DFT results

| Formula | System | Functional | Computed largest gap near EF [eV] | Total magnetization of the cell [Bohr magnetons] | Largest on-site spin moment [Bohr magnetons] | experiment |
|---|---|---|---|---|---|---|
| wurtzite CdS | Cu on the Cd site (Cu_Cd), 1 in every 18 substituted | hybrid DFT (HSE06) | 1.192 | 1 | 0.499 | undoped CdS (hexagonal, P63mc): band gap = 2.42 eV |